* HfCu$_{2}$Ni (Pmn2$_{1}$, orthorhombic): SOGGA mean density of states in a window of roughly ±0.4 eV centred on E$_{F}$ 0.527 states/eV per atom
* YCuIn$_{5}$ (P4/mmm, tetragonal), neutral yttrium vacancy, 28-atom host supercell: HSEsol mean density of states in a window of roughly ±0.4 eV centred on E$_{F}$ 0.404 states/eV per atom